InRhTb(10-10) surface (P-62m), top layer Tb, then Rh by r2SCAN => tensile surface stress averaged over directions 0.8 N/m
CSi7(110) surface (P-43m), top layer half a plane of Si, then Si by r2SCAN => outer atoms move out from slab middle (Si) -0.29 Å
Ca3Cu2P4Zn2(0001) surface (P-3m1), top layer Zn, then P, from the bulk band edges by r2SCAN => ionization potential 3.68 eV
matlockite-type strontium chlorofluoride (P4/nmm), F-site S by HSE06 => transition level above valence band (0/-1) 3.22 eV, transition level below conduction band (0/-1) 4.15 eV
Ba2InNbO6 (Fm-3m), Nb vacancy by HSE06 (remark: further charges may be stable) => transition level above valence band (+3/+2) 1.01 eV, transition level below conduction band (+3/+2) 4.11 eV, transition level above valence band (+2/-1) 1.65 eV, transition level below conduction band (+2/-1) 3.47 eV, transition level above valence band (-1/-5) 2.12 eV, transition level below conduction band (-1/-5) 3.00 eV
C4H20MnN4O18V6(010) surface (P-1), top layer O, then H and OH2 by r2SCAN+U+rVV10 => cleavage energy 48.3 meV/Å², tensile surface stress averaged over directions 0.3 N/m
Ca2Ti7O16 (R-3), (2-1-13) surface, ending in 5 O over 3 O by r2SCAN => surface energy 0.71 J/m²
InCrO4F (C2/m), (001) surface, ending in O over Cr by r2SCAN => surface energy 0.52 J/m²
tetragonal zircon BVO (I41/amd), Bi-site Pb by r2SCAN with HSE06 band edges (remark: further charges may be stable) => emission width at 300 K (electron capture at charge 0) 0.54 eV
ordered Sr0.5Ca0.5O(10-17) surface (R-3m), top layer half a plane of Sr, then O, from the bulk band edges by HSE06 => ionization potential 4.05 eV
Sn7GeO16 (Immm), N on O's site, site 8l at 0 0.19 0.38 by r2SCAN with HSE06 band edges (remark: further charges may be stable) => unpaired electrons (charge 0) 1, unpaired electrons (charge -1) 0.00
Zn2BeO3 (Imm2), O vacancy, site 2b at 0 0.5 0.3 by r2SCAN with HSE06 band edges (remark: further charges may be stable) => unpaired electrons (charge +2) 0.00, unpaired electrons (charge +1) 1, unpaired electrons (charge 0) 0.00
Hg2Sr(101) surface (Imma), top layer 2 Hg, then Sr by r2SCAN => tensile surface stress averaged over directions -0.3 N/m
Pb2Sb2Te5 (P-3m1) by r2SCAN+rVV10 => volume 33.4 Å³ per atom
As2LaO2YZn2 (P4mm), As vacancy, 1a position with (x, y, z) = (0, 0, 0.46) by r2SCAN with HSE06 band edges => unpaired electrons (charge +1) 0.00, unpaired electrons (charge 0) 1, unpaired electrons (charge -1) 0.00, unpaired electrons (charge -2) 1, unpaired electrons (charge -3) 0.00
Al2PdRu(100) surface (P4/mmm), top layer half a plane of Al, then RuPd by r2SCAN => tensile surface stress averaged over directions 1.4 N/m